Crystal & Space group & Method & Result \\
\hline
rhombohedral Y$_3$S$_2$ & R-3m, no. 166 & r2SCAN & elongation of the Wulff polyhedron 1.14; equilibrium morphology flatness 1; percentage of total facet area from the dominant form in the equilibrium morphology 96 %; average surface energy of the equilibrium crystal shape 0.76 J/m^2; formation energy ΔE$_f$ for a 5 nm crystallite -1.657 eV atom⁻¹ \\
Hf4ZrN4 & I4/m & r²SCAN+rVV10 & elongation of the Wulff polyhedron 1; equilibrium morphology flatness 1.007; percentage of total facet area from the dominant form in the equilibrium morphology 61 %; average surface energy of the equilibrium crystal shape 2.04 J/m^2; formation energy ΔE$_f$ for a 5 nm crystallite -1.566 eV atom⁻¹; equilibrium morphology sphericity 0.84 \\
monoclinic Sc$_6$SbSe$_5$ & C2/m, no. 12 & r²SCAN+rVV10 & elongation of the Wulff polyhedron 1; equilibrium morphology flatness 1.096; average surface energy of the equilibrium crystal shape 0.66 J/m^2; formation energy ΔE$_f$ for a 5 nm crystallite -1.580 eV atom⁻¹; equilibrium morphology sphericity 0.81 \\
monoclinic Sc$_5$GeTe$_5$ & C2/m, no. 12 & r²SCAN+rVV10 & elongation of the Wulff polyhedron 1.12; equilibrium morphology flatness 1.092; percentage of total facet area from the dominant form in the equilibrium morphology 36 %; average surface energy of the equilibrium crystal shape 0.62 J/m^2; formation energy ΔE$_f$ for a 5 nm crystallite -1.206 eV atom⁻¹; equilibrium morphology sphericity 0.83 \\